Simulation summary

Ru2IrGa3 (P4/mmm, no. 123); r2SCAN; electron occupation of the 4p subshell per gallium atom 2.0; occupied Ga 4p band centre relative to EF -4.35 eV
HgPuH2Cl8 (P-1); r²SCAN+rVV10; local magnetic moment on Pu 3.85 μB